First-principles data

1. CrAlB3 in Cm, -1% biaxial strain in the (001) plane: PBE volume 9 Å³/atom